ScPtIn2 (space group I4/mmm, tetragonal) by SevenNet-0 (machine-learned potential) (remark: doubtful: it relaxed to a cell whose proportions differ from the given one's by over 8%) => shear modulus (VRH average) 17.46 GPa, VRH Young's modulus 48.44 GPa, second-order elastic constant C11 95.96 GPa, second-order elastic constant C12 49.36 GPa, second-order elastic constant C13 61.84 GPa, second-order elastic constant C33 113.6 GPa
CaLa2ZrO6 (space group P21/c), (010) surface, 6.0 Å film by r2SCAN => CBM depth below vacuum 1.70 eV
Mn2NiAl3 (space group P4/mmm, tetragonal) by PBEsol => second-order elastic constant C13 125.7 GPa, second-order elastic constant C33 158.4 GPa, second-order elastic constant C44 137.6 GPa, maximum site-projected spin moment 2.163 μ_B, ν_VRH 0.260, longitudinal sound velocity vl (polycrystalline) 6.880 km/s
Sc4Mo4B5C (space group P1, triclinic) by LDA (remark: doubtful: it includes the strain energy of another functional's geometry) => formation energy from the elements -0.27 eV/atom